Calculated properties

Crystal  Symmetry  Case  observed  Theory  Result
PdPtNi2  P4/mmm  -  -  DFT (r2SCAN)  density ρ 13.37 g/cc; average nearest-neighbour interatomic distance 2.611 angstrom; a-axis lattice constant 3.827 angstrom; c-axis length 3.553 angstrom; mean distance d_avg of the 12 nearest atoms from the Pd site 2.643 angstrom
CSe₂ (carbon diselenide)  Pa3̄  -  -  HSE06+D3  density ρ 2.726 g/cc; average nearest-neighbour interatomic distance 1.687 angstrom; a-axis lattice constant 7.453 angstrom; average distance from the Se site to its first coordination shell 1.687 angstrom
SnHfSc₂C  P4/mmm  -  -  DFT (PBEsol)  density ρ 7.430 g/cc; average nearest-neighbour interatomic distance 2.418 angstrom; a-axis lattice constant 4.472 angstrom; c-axis length 4.461 angstrom; mean distance d_avg of the 12 nearest atoms from the Sn site 3.159 angstrom
ordered Sr₀.₅Ca₀.₅Y₂Ag₂Au  Imm2  -  -  DFT (r2SCAN)  density ρ 7.385 g/cc; average nearest-neighbour interatomic distance 3.091 angstrom; a-axis lattice constant 5.150 angstrom; unit cell dimension b 5.158 angstrom; c-axis length 22.15 angstrom; average distance d_avg from Ca to the 14 nearest atoms 3.475 angstrom
CsCl-type potassium hydride  -  under biaxial strain of -2.4% in the (001) plane  unstrained KH (B1, Fm-3m): density 1.43 g/cm³  DFT (r2SCAN)  density ρ 1.839 g/cc; average nearest-neighbour interatomic distance 2.866 angstrom; shortest bond length from H to its first coordination sphere 2.866 angstrom; d_max from H to its first coordination shell 2.866 angstrom; ε_⊥ (normal to the (001) plane) -0.248 %
CaPtAl3  I4mm  -  -  DFT (r2SCAN)  density ρ 5.357 g/cc; average nearest-neighbour interatomic distance 2.624 angstrom; a-axis lattice constant 4.213 angstrom; c-axis length 11.04 angstrom; mean distance d_avg of the 16 nearest atoms from the Ca site 3.348 angstrom
Pd₅IrAs  P4/mmm  -  -  DFT (r2SCAN)  density ρ 12.17 g/cc; average nearest-neighbour interatomic distance 2.579 angstrom; a-axis lattice constant 3.934 angstrom; c-axis length 7.045 angstrom; mean distance d_avg of the 12 nearest atoms from the Ir site 2.790 angstrom
GeTaSi₂C₃Sn  Cm  -  -  DFT (r2SCAN)  density ρ 6.325 g/cc; average nearest-neighbour interatomic distance 1.988 angstrom; a-axis lattice constant 6.186 angstrom; unit cell dimension b 7.028 angstrom; c-axis length 5.951 angstrom; cell angle beta (conventional cell) 109.5 degrees